DFT results

1. Li2ScInO4 (100) (I-4m2), 4.2 Å thick: r²SCAN electron affinity 2.51 eV
2. Al5InN6 (C2/m), (010) surface, 8.9 Å film: PBE electron affinity 4.26 eV
3. WMoSe4 (Cm), sheet, 1 layer: optB88-vdW electron affinity 3.94 eV
4. BiSbSTe2 (R3m), nanosheet, thickness 1 layer: optB88-vdW (remark: doubtful) electron affinity 4.13 eV
5. chalcopyrite AgGaS2 (I-42d), (110) surface, 12.0 Å film: rev-vdW-DF2 electron affinity 4.57 eV
6. stolzite (lead tungstate), (001) surface, 11.6 Å thick: LDA electron affinity 4.49 eV
7. H2ZnO2 (P-3m1), sheet, 1 layer: PBE+D3(BJ) electron affinity 1.62 eV
8. InAgTe2 (100) (P-421m), 3.7 Å thick: PBEsol electron affinity 4.44 eV
9. rock-salt yttrium nitride (001) (Fm-3m), 4.9 Å thick: HSE06@PBE electron affinity 1.85 eV
10. diamond-cubic germanium (001), 8.6 Å film with H-terminated surfaces: HSE06 electron affinity 3.41 eV
11. Cd5S4Se (11-20) (R3m), 4.2 Å thick: r²SCAN electron affinity 3.72 eV
12. chalcopyrite copper aluminum diselenide (110), 7.9 Å thick: PBEsol electron affinity 4.04 eV